Simulation summary

A Ga atom (bonded to 4 O at 1.82 to 1.89 Å) (the lower in coupling of 2 such) in amorphous Ga-Zn oxide (Ga:Zn = 1:1) (defect-free, quenched sample 7) was studied in r2SCAN with semicore states (remark: such values missed their lab check; a learned potential made the glass), where its C_Q(⁷¹Ga) equals -21.3 MHz.
Within LAK on r2SCAN geometries, a Ga atom (with a share of the trapped electrons; neighbours O at 1.90, 1.91, 1.97 and 2.34 Å; nearest metal Ga at 2.65 Å; 1.53 Å from the defect) at an O vacancy (charge 0; the missing O was bonded to 3 Ga; nearest metals Ga at 1.5 Å, Ga at 1.6 Å, Ga at 2.2 Å, Ga at 3.1 Å and Zn at 3.5 Å) in amorphous gallium-zinc oxide (5:1 Ga:Zn) (remark: such values missed their lab check; a learned potential made the glass) is found to have a C_Q(⁷¹Ga) of 20.2 MHz and an electric field gradient asymmetry parameter of 0.51.